Compound  Space group  System  Functional  Remark  Result
thermal atomic layer deposition of Rh on the (100) face of rhodium from (η5-cyclopentadienyl)bis(η2-ethene)rhodium and then CH3OH  -  doses: 10 Pa for 2 s then 100 Pa for 10 s, with 5 s purges  a mean-field microkinetic model on rev-vdW-DF2 (worse than guessing on published processes)  this model missed its lab check; the precursor already loosens a ligand as it lands; the model has no sink for the precursor's carbon, so any that stays limits growth; saturation is unsure, as dense layers rebuild the surface; no growth of Rh, with solid C favoured; that may be false, as this functional puts deposition too far uphill  net Rh atom uptake per ALD cycle at 100 °C 0.00 atoms/nm²; net Rh atom uptake per ALD cycle at 200 °C 0.00 atoms/nm²; net Rh atom uptake per ALD cycle at 300 °C 0.00 atoms/nm²; net Rh atom uptake per ALD cycle at 400 °C 0.00 atoms/nm²
h-boron nitride  P63/mmc, #194  C–Mg complex (CN–MgB), at the measured lattice, charge +1, spin 1/2, about Cs symmetry, nucleus: N with 3 B at 1.44 to 1.45 Å, 2.45 Å from the atom with the most spin, mean of 2 alike, the lower in isotropic coupling's size of 2 such  HSE06  -  smallest-magnitude principal value of the ¹⁴N hyperfine tensor 4.06 MHz; ¹⁴N A-tensor eigenvalue of intermediate magnitude 4.12 MHz; A(¹⁴N) principal value (largest in magnitude) 9.66 MHz; core-polarization contribution to the ¹⁴N isotropic hyperfine coupling constant -1.65 MHz
wurtzite AlN co-doped with Zn (16.7% of cation sites) and Hf (16.7% of cation sites)  -  (0001) film at -1% biaxial strain, one quasi-random Al32Zn8Hf8N48 cell, uniform polarization reversal through the layered hexagonal structure  HSE06 on r²SCAN+rVV10 geometries  not checked against measurements  polarization switching barrier 387.5 meV per formula unit
amorphous indium gallium zinc oxide with an atomic ratio of In:Ga:Zn = 3:2:1  -  O atom (bonded to 2 In and 2 Ga at 2.10 to 2.32 Å), defect-free, quenched sample 5  r²SCAN with semicore states  such values missed their lab check; a learned potential made the glass  C_Q (e²qQ/h) of ¹⁷O 2.38 MHz
6-fold site of α-AlF3(01-12)  -  reaction Al(DME)* + 3 F* → Al vacancy + AlF3(DME)(g) (DME = 1,2-dimethoxyethane) at a top Al atom (originally bonded to 6 F), 1.92 nm² cell  rev-vdW-DF2//r²SCAN+rVV10  not checked against measurements  energy cost of releasing the etch product from the surface into the gas phase 5.61 eV
missing O atom with 2 Cl atoms added, near the boundary of amorphous SiO2 on amorphous InGaZnO4  -  1.3 Å into the amorphous InGaZnO4 from interface 1  HSE06  one site in one model; its depth differs with its charge  net spin magnetic moment in charge state +1 1 μ_B; largest atomic Hirshfeld spin population, on O, charge state +1 0.53 μ_B
reaction TiCpCl3* → Ti(cyclo[CCHCHCHCH])Cl3* + H* on Si-terminated C54-TiSi2(111) precovered with 17.6 Ti per nm²  -  1.36 nm² cell  harmonic transition-state theory on rev-vdW-DF2  this method missed its lab check on clean surfaces' barriers; the program warned about an electronic state; an adsorbed state may be short-lived; it may split as it lands; only an estimate, as no saddle converged; may be too fast, as any rise to the separated fragments isn't counted; further bonds break past the saddle  log10 of the forward rate coefficient in s⁻¹ at 200 °C 9.5; log10 of the forward rate coefficient in s⁻¹ at 300 °C 10.2; log10 of the forward rate coefficient in s⁻¹ at 400 °C 10.7
Se-doped AlAs (F-43m, 6.25% of As sites substituted, 1.4×10²¹ cm⁻³)  -  periodic array of neutral dopants, at the undoped r2SCAN lattice, no spin-orbit coupling  TASK on r²SCAN geometries  not checked against measurements  electron Fermi energy referenced to the conduction band edge 0.525 eV
scission of surface-bound Al(CH3)2ClF into surface-bound Al(CH3)ClF and CH3 on the Al/Ru termination of RuAl(110)  -  -  rev-vdW-DF2  this method missed its lab check; an adsorbate has partly split; the barrier may be too low, as DFT didn't follow the whole path  E_a from the adsorbed reactant 0.23 eV
TiSi2O6 (amorphous)  -  one CO molecule, at one cell's bottleneck, in a ring of 3 Ti, 4 Si and 7 O atoms, centred 2.13 Å from the nearest atom of the undisturbed glass, closest contact C to O 2.46 Å  r²SCAN+rVV10  a learned potential made the glass  jump distance 5.9 Å; greatest start-to-end displacement of an atom of the glass matrix in the activated hop 0.7 Å; saddle-point energy of that single hop relative to its higher-energy endpoint (lower-precision settings) 0.79 eV; single-jump E_a from the more stable side (coarser settings) 0.86 eV
a rearranged form of bare β-Si3N4(0001), after adsorbing 2.7 Cl per nm²  -  1.50 nm² cell  HSE06//r²SCAN+rVV10  a rebuilt layer, which a real surface needn't reach  valence band edge of the top half of the slab, referenced to the vacuum level -6.17 eV; CBM of the slab's upper half vs. vacuum -3.59 eV
TiO2 (amorphous)  -  reaction Ti-O + HCl → Ti-Cl + H-O of one molecule with one Ti-O bond, at one 1.92 Å bond picked as typical, with the attacked Ti bonded to 6 O, and the leaving O to 3 Ti at angles of 102° and 160° to the bond, before the molecule comes  r²SCAN+rVV10  a learned potential made the glass  Bader charge on the attacked Ti atom 2.32 e; QTAIM charge of the leaving O atom -1.20 e